La2CoPtO6 (space group R-3)
functional: r2SCAN
energy of formation: -2.37 eV per atom

Rb2Hg3F9 (space group Cmmm)
functional: r2SCAN
energy of formation: -1.94 eV per atom

huntite-type YGa3(BO3)4 (space group R32)
functional: HSE06
energy of formation: -2.48 eV per atom

Ruddlesden-Popper Sr3Cr2O7
functional: r2SCAN
energy of formation: -2.75 eV per atom